Calculated properties

DFT-r2SCAN run on RuRhP (F4̄3m, cubic) finished: ρ = 9.331 g cm⁻³, average nearest-neighbor distance = 2.386 Å, a = 5.510 Å, mean bond length between the Rh site and its 4 nearest neighbours = 2.386 Å
DFT-r2SCAN run on KTlS₅ (Cm, monoclinic), same cell size and shape as RbTlS₅ finished: average nearest-neighbor distance = 2.366 Å, mean bond length between the K site and its 10 nearest neighbours = 3.536 Å
DFT-r2SCAN run on BaCaBiAsO₆ (R3, rhombohedral) finished: min. optical phonon freq. at Γ (imag. as negative) = 121.8 1/cm, orientationally averaged electronic relative permittivity ε_r,∞ = 5.052, directionally averaged long-wavelength refractive index = 2.248, Δn (n_e − n_o) = -0.095
HSEsol run on CsRb₃Se₂ (P4̄m2, tetragonal) finished: C13 = 10.12 GPa, C33 = 26.40 GPa, C44 = 5.62 GPa, Poisson's ratio (Voigt–Reuss–Hill average) = 0.315, longitudinal wave velocity of the polycrystalline aggregate = 2.640 km s⁻¹, transverse elastic wave velocity in the polycrystal = 1.373 km s⁻¹
evGW0@r2SCAN run on chalcopyrite zinc tin arsenide finished: calculated smallest valence-to-conduction band gap at the same k-point = 0.658 eV; vs observed: band gap 0.7 eV
WC run on PbGe₇ (R3, rhombohedral) (remark: doubtful: it includes the strain energy of another functional's geometry) finished: formation energy = 0.2 eV atom⁻¹
MGGAC run on MgGa₂GeN₄ (I4̄2m, tetragonal) finished: hole effective mass (harmonic mean over directions) = 0.625 mₑ
vdW-DF3-opt1 run on YGa₄AlAs₆ (P3m1, trigonal) finished: calculated smallest valence-to-conduction band gap at the same k-point = 0.399 eV
PET-OMat-S (machine-learned potential) run on Cs₂SeS₂ (Cmc2₁, orthorhombic) finished: formation energy = -0.8 eV atom⁻¹
DFT-PBEsol run on zhangpeishanite (BaFCl), under +1.2% shear between [001] and [110] finished: min. optical phonon freq. at Γ (imag. as negative) = 80.24 1/cm, orientationally averaged electronic relative permittivity ε_r,∞ = 3.068, directionally averaged long-wavelength refractive index = 1.752; vs observed: unstrained BaFCl (tetragonal, P4/nmm): refractive index 1.64 (at 589 nm, single index listed)
r2SCAN50 run on BaP₃ (C2/m, monoclinic), (100) in-plane biaxial strain of +2% finished: calculated energy band gap = 3.2 eV
DSH run on CsLiCdSe₂ (I4̄m2, tetragonal), same cell size and shape as CsLiCdS₂ finished: calculated energy band gap = 3.5 eV
DFT-r2SCAN run on BeCdZnS₃ (Cm, monoclinic) finished: atomic volume = 20 Å3/atom
SG4 run on Pb3Sn2CdTe6 (C2/m) finished: calculated energy band gap = 0.0 eV
DFT-PBEsol run on Rb3AuBr2 (I4/mmm) finished: hole effective mass (harmonic mean over directions) = 1.152 mₑ, Hill shear modulus = 6.25 GPa, polycrystalline Young's modulus (Hill) = 16.15 GPa, C11 = 20.91 GPa, C12 = 14.36 GPa
DFT-r2SCAN run on GeNb₂SiSb₂ (P4̄m2, tetragonal) finished: electronic density of states near the Fermi level (within about 0.2 eV) = 0.182 states/eV per atom, unscreened plasma energy averaged over polarisation directions = 2.302 eV, in-plane Drude plasma frequency = 2.365 eV, unscreened plasma frequency along c = 2.172 eV, ρ × λ (directional average) = 47.13 10⁻¹⁶ Ω m², ab-plane ρ × λ = 42.16 10⁻¹⁶ Ω m²